Formula  Space group  Case  Method  Remark  Result
ZrSi2  Cmcm  P trapped at a vacancy of Si, the lowest of the inequivalent Si sites, P next to 2 Si and 6 Zr, including the vacancy's formation, P taken from PH3 with release of H2, removed Si referred to the pure element  r2SCAN+rVV10 on rescaled r2SCAN geometries  not checked against measurements  E_sol (no ZPE) -0.24 eV; zero-point-corrected dissolution energy (zero-point term from r²SCAN) -0.43 eV
Cu  Fm-3m  unsupported (110) film with a thickness of 1.14 nm, made, slab of 9 atomic layers, ordered O adlayer (5.5 atoms/nm²) on the top surface, 300 K, transport along [1-10]  RPBE on rescaled r2SCAN geometries  not checked against measurements  ballistic conductance per unit width 9.69 G₀/nm; Sharvin conductance per unit cross section G_Sh/A 0.643 ×10¹⁵ S/m²; Sharvin conductance per unit area relative to the bulk value 0.575; conductivity relative to bulk at the same constant relaxation time 0.387; ballistic conductance normalised by that of the bare film for the same transport direction 0.562
zinc-blende GaAs  -  defect pair of an arsenic vacancy and beryllium substituting for gallium (V(As)–Be(Ga)), charge +2, atom: Ga with 3 As at 2.39 to 2.40 Å, 3.0 Å from the defect  PBEsol ΔSCF on r2SCAN geometries  such values missed their lab check, which had only other elements; one k-point can split like atoms by about 0.3 eV  ΔBE(Ga 2p) vs. defect-free bulk 0.83 eV
wurtzite ZnO with Na on 4.17% of the cation sites and B on 4.17% of the cation sites  -  stress-free, one quasi-random Zn44Na2B2O48 cell  r2SCAN+rVV10  -  average Bader charge of B 2.42 e
amorphous In-Ga-O with In:Ga = 1:2  -  O atom (bonded to 2 In and 2 Ga; to 2 In and 1 Ga without the defect; 2.38 Å from the defect) at an O vacancy holding one H (charge -1; as H on metal; the missing O was bonded to 1 In and 2 Ga; nearest metals Ga at 1.5 Å, In at 1.6 Å, Ga at 2.3 Å, Ga at 3.3 Å and In at 3.4 Å)  r²SCAN  such values missed their lab check; a learned potential made the glass; metals trap two of the electrons, and in HSE06 such forms are almost never as stable as charge +1  ¹⁷O NMR quadrupolar coupling parameter C_Q -2.80 MHz; EFG asymmetry parameter η 0.61
step RuCl4* + H* → RuCl3* + HCl* on Ru(0001) with a preadsorbed H coverage of 11.8 nm⁻²  -  surface cell area 1.02 nm²  optB88-vdW//rev-vdW-DF2  the same calculation in rev-vdW-DF2 missed its lab check on clean surfaces' barriers; the barrier may be too high, as the path starts above the reactants' lowest state; the barrier may be too low, as DFT didn't follow the whole path; DFT didn't follow the whole path  activation barrier with respect to the separately adsorbed reactants 2.32 eV
4H-SiC  P63mc  S on C's site next to interstitial N, 4H polytype, charge +1, C1 symmetry, local vibrational mode: the 2nd highest of 2 found about its light atoms  r²SCAN  may lie within the host's longitudinal optical band  harmonic ¹⁴N → ¹⁵N isotope shift for the defect N atom -7.5 cm⁻¹; ¹²C→¹³C isotope shift of the harmonic frequency for one C atom 1.43 Å from the defect's N -8.1 cm⁻¹
amorphous In-Ga-Zn oxide (In:Ga:Zn = 1:1:4)  -  Zn atom (with a share of the trapped electrons; neighbours O at 1.98, 2.04 and 2.07 Å; nearest metal Zn at 2.60 Å; 1.57 Å from the defect) at an O vacancy (charge 0; the missing O was bonded to 4 Zn; nearest metals Zn at 1.6 Å, Zn at 1.9 Å, Zn at 1.9 Å, Zn at 3.0 Å and In at 3.6 Å)  LAK on r2SCAN geometries  such values missed their lab check; a learned potential made the glass  ⁶⁷Zn C_Q 14.4 MHz; EFG asymmetry parameter η 0.81
bare Mo(110) slab  -  C atom (bonded to 2 C and Si, and to Mo of the surface) of intact adsorbed SiPh(OMe)3, adsorbed at an areal density of 0.65/nm²  r2SCAN ΔSCF on r2SCAN+rVV10 geometries  its lab check passed, but had no case like this  C 1s BE (vs. E_F, one-point calibration to experiment) 283.98 eV
substitutional Cl at the O site in a-InGaZnO with In:Ga:Zn = 1:1:2  -  E_F = E_C, referenced to ½Cl2 and ½O2, O site with neighbors Zn (1.93 Å), Zn (2.01 Å), In (2.08 Å) and Zn (2.11 Å) in the pristine host  HSE  a learned potential made the glass; not checked against measurements; one site in one model; includes a lasting rearrangement of the glass  ΔE_f (charge +1) 1.14 eV
ferroelectric Pca2_1 ZrO2(001) film sandwiched between Ti-terminated TiN(111) electrodes under short-circuit conditions  -  10 cation monolayers, rocksalt TiN epitaxially strained to the ferroelectric, atomically sharp interfaces, monodomain, P referenced to the Fm-3m fluorite phase  r2SCAN+rVV10  the same calculation in HSE06 missed its lab check; a band edge is near the Fermi level in r2SCAN+rVV10, so carriers may spill into the film; electrons in the film probably pin an interface's barrier  electron barrier Φ_e at the interface with negative bound polarization charge 0.90 eV; electron SBH at the interface on the head side of the polarization vector 0.21 eV; E_F − E_V at the interface that the polarisation points away from 3.53 eV; hole injection barrier at the electrode to which the polarization points 4.22 eV
zinc-blende AlAs  -  zirconium substituting for aluminum (Zr(Al)), net charge +1 e  HSE06 (partly with r2SCAN force constants) + T-matrix  not checked against measurements; the defect's scattering is probably a little low; a charged defect's resonance can depend on the cell's size  lowest phonon scattering resonance frequency (sharp or broad) from phase-shift analysis 2.1 THz